crystal, symmetry, functional, volume [Å³/atom]
ordered BeTe0.5Se0.5, I-42d, r²SCAN, 20
BaGa2Al2 intermetallic, I4/mmm, r²SCAN, 22
ordered Ta0.25Nb0.75C, Pm-3m, r²SCAN, 11
zircon-type TiSiO4, -, r²SCAN+U, 10
palladium tungsten oxide (PdWO4), Pnma, r²SCAN+U, 18
ruthenium iridium oxide (RuIr3O8), Immm, r²SCAN, 11
CdInSeI, R3m, r²SCAN+rVV10, 34
titanium beryllium boride (Ti5Be2B8), Cmmm, r²SCAN, 9
CrB-type ScSi, Cmcm, r²SCAN, 18
Sc2B2S, P-6m2, r²SCAN, 13
YBiMgGeO6, P21, HSE06, 11
AgGaSi2P4, I-42m, r²SCAN+rVV10, 19